| formula | space group | method | lowest q = 0 optical phonon frequency ν_opt (minus sign if imaginary) [1/cm] |
|---|---|---|---|
| Na3WO3F3 | R3 | PET-MAD-S 1.6 (machine-learned potential) | 131.4 |